Computed values

According to PBEsol, Tl2MnCl6 (Fm-3m, cubic) has a D_calc of 5.144 g/cm³, a mean NN distance of 2.503 angstrom, a lattice parameter a of 9.559 angstrom and a mean nearest-neighbor distance d_NN(Cl) of 2.251 angstrom.
According to HISS+SOC, CuSn2(001) surface (Pnma, orthorhombic) (11.7 Å film) (remark: doubtful: it includes the strain energy of another functional's geometry) has a surface energy σ of 0.47 J/m².
At the PET-OMat-S (machine-learned potential) level, TiTaWAl (F-43m, cubic) shows a B_0 of 176 GPa.
According to optB88-vdW, TiTaRuAl5 (P4/mmm, tetragonal) has a density of states within about 0.4 eV of the Fermi energy of 0.657 states/eV per atom.
At the r²SCAN+D3(BJ) level, InGa5TeS5 (Cm, monoclinic) shows a formation energy of -0.71 eV atom⁻¹.
At the r2SCAN level, BaCu2Al (R-3m) shows a density of states within about 0.2 eV of the Fermi energy of 0.478 states/eV per atom and an average v_F of 6.078 10⁵ m/s.
According to r²SCAN+SOC, Cd incorporated on the In sublattice (next to 4 Ag and 8 Ti) in Ti4AgIn3 (Fmmm, orthorhombic) (1 in 12) (remark: doubtful: it includes the strain energy of another functional's geometry) has an energy of substitution of 0.64 eV.
According to r2SCAN, a neutral Ni-on-Fe antisite (next to 1 Co, 5 Fe and 2 Ni) in Fe5Co2Ni (Pm) (32-atom cell, from the pure elements) has a defect formation enthalpy ΔH_f of 0.11 eV.